First-principles data

DFT (PBEsol) predicts that the (001) surface plane of In$_2$Ga in I4/mmm (18.9 Å film) has a density of states within about 0.2 eV of the Fermi energy of 0.416 states/eV per atom.

DFT (PBEsol) gives the (100) surface of Nb3B2 in P4/mbm (6.2 Å film) a density of states within about 0.2 eV of the Fermi energy of 0.835 states/eV per atom.

DFT (PBE) predicts that the (0001) surface plane of LiMg$_2$ in P6$_3$/mmc (7.6 Å film) (remark: doubtful) has a density of states within about 0.2 eV of the Fermi energy of 0.522 states/eV per atom.

PBE+D3(BJ) gives an isolated sheet of ZrVS$_2$Se$_2$ in Pm (2 layers) a density of states within about 0.2 eV of the Fermi energy of 0.483 states/eV per atom, a spin polarization ratio near the Fermi energy of 78.28 % and a maximum local spin moment of 1.125 μB.

DFT (PBE) predicts that rock-salt LuSe has a density of states within about 0.2 eV of the Fermi energy of 0.484 states/eV per atom and a mean Fermi velocity ⟨v$_F$⟩ of 8.464 10⁵ m/s.

DFT (PBE) gives the (110) surface plane of Hf$_2$TiN$_3$ in I4/mmm (4.5 Å film) a density of states within about 0.2 eV of the Fermi energy of 0.499 states/eV per atom.

DFT (PBEsol) predicts that the (11-20) surface of WMoN2 in P-6m2 (8.5 Å film) has a density of states within about 0.2 eV of the Fermi energy of 0.527 states/eV per atom.

DFT-LDA predicts that cubic Mn3Ga in Fm-3m (remark: not the ground state; doubtful: the cells may be in different spin or electronic states, so their differences needn't come from the stated change) has a density of states within about 0.2 eV of the Fermi energy of 1.766 states/eV per atom.

r²SCAN+rVV10 gives an isolated sheet of TaWMo$_2$S$_8$ in Cm (2 layers) a density of states within about 0.2 eV of the Fermi energy of 0.258 states/eV per atom.

DFT (PBEsol) predicts that a film, in (10$\bar{1}$0) orientation, of MoC (about 8 Å thick) has a density of states within about 0.2 eV of the Fermi energy of 0.418 states/eV per atom.

DFT-LDA predicts that an isolated sheet of YNbSe$_4$ in P2/m (3 layers) has a density of states within about 0.2 eV of the Fermi energy of 0.193 states/eV per atom.

DFT (PBEsol) gives the (110) surface plane of RePtS$_2$Te$_2$ in Imm2 (5.1 Å film) (remark: doubtful) a density of states within about 0.2 eV of the Fermi energy of 0.305 states/eV per atom.